Computed values

RhF(ads) → Rh(ads) + F(ads) on Zn-covered Rh(111) (11.9 Zn atoms/nm²), cell cross-section 1.01 nm^2
functional: RPBE//rev-vdW-DF2
activation energy (E_a) relative to the adsorbed reactant state: 0.17 eV
difference in gas-referenced transition-state energy between the covered and clean surfaces (covered − clean): -1.91 eV

4-atom tungsten cluster adsorbed on the α-cristobalite SiO₂(101) surface bearing 2.4 trimethylsiloxy and 2.4 OH groups per nm², unreacted with the surface
functional: rev-vdW-DF2
remark: the same calculation in r2SCAN+rVV10 missed its lab check; may include a change of the surface itself; an atom lies within the surface; rests on an intact structure that is metastable against reacting with the surface; the flat form isn't level
E_upright/heaped − E_flat: -0.48 eV

amorphous In-Ga oxide (In:Ga = 2:1), H atom (neighbours Ga at 1.68 Å (which has 4 O), In at 1.90 Å (5 O); nearest O at 2.30 and 2.40 Å) at interstitial H (charge -1; as H on metal; nearest metals Ga at 1.7 Å, In at 1.9 Å, Ga at 3.0 Å, In at 3.2 Å and In at 3.4 Å)
functional: r²SCAN
remark: such values missed their lab check, which had only other elements; a learned potential made the glass; the structure isn't a minimum in HSE06; usually not the lowest form at this charge
²H NMR quadrupolar coupling parameter C_Q: 0.061 MHz
quadrupole asymmetry parameter η: 0.41

polar Pca2₁ HfO₂ with cation-site fractions of 6.25% Mg and 6.25% W, fully relaxed, one Hf₂₈Mg₂W₂O₆₄ SQS, uniform shift-across (SA) switching path through Pbcm, O passing through the cation planes
functional: r2SCAN+rVV10
remark: not checked against measurements
ferroelectric switching barrier: 149.7 meV per formula unit
energy offset of the reversed-polarization state from the starting state, without dopant migration: 2.1 meV per formula unit
spontaneous polarisation along c, taken as half the switched charge: 69.3 μC cm⁻²

La:HfO₂ (polar Pca2_1, 12.5% cation substitution, dopants clustered on adjacent sites, compensating vacancies on 3.12% of O sites), unstressed, Hf₂₈La₄O₆₂ simulation cell, uniform polarization switching through a tetragonal intermediate structure
functional: r²SCAN
remark: not checked against measurements; the polar phase is strongly distorted
ferroelectric switching barrier: 18.3 meV per formula unit
energy offset of the reversed-polarization state from the starting state, without dopant migration: 0.2 meV per formula unit
spontaneous polarisation along c, taken as half the switched charge: 37.7 μC cm⁻²

H interstitial defect in the vicinity of the orthorhombic HfO₂(100)/a-SiO₂ interface, o-HfO₂, d = 6.1 Å from interface 2, coordinated by 1 O for q = +1 and by 2 Hf for q = -1
functional: HSE06
remark: one site in one model; its depth differs with its charge; this method missed its lab check
ε(+1/-1) above the valence band of orthorhombic-phase HfO₂: 3.99 eV
ε(+1/-1) below the CBM of orthorhombic HfO₂: 2.04 eV
defect level (+1/-1) above E_V of a-SiO₂: 4.39 eV
E_C − E_t (+1/-1, a-SiO₂): 3.08 eV

gaseous Hacnac, name: 4-methylamino-3-penten-2-one
functional: G0W0@ωB97X-D3(BJ)//ωB97X-D3(BJ)
IE of occupied level 1, numbered from the top with degenerate levels merged: 8.0 eV
IE of occupied level 2, numbered from the top with degenerate levels merged: 9.1 eV
IE of occupied level 3, numbered from the top with degenerate levels merged: 11.2 eV
IE of occupied level 4, numbered from the top with degenerate levels merged: 12.4 eV
IE of occupied level 5, numbered from the top with degenerate levels merged: 13.1 eV
IE of occupied level 6, numbered from the top with degenerate levels merged: 13.3 eV

bilayer of GaSe-type GaInTe2 (Te-In-Ga-Te from the bottom) on GaSe-type GaInTe2 (Te-Ga-In-Te from the bottom) in AbbA AccA stacking, bottom-up stacking notation, uppercase anions
functional: rev-vdW-DF2
remark: not checked against measurements; sensitive to the choice of valence shells
energy relative to AbbA BaaB stacking: 92.19 meV per unit cell
interlayer gap Δz between the interfacial atomic planes: 4.104 angstrom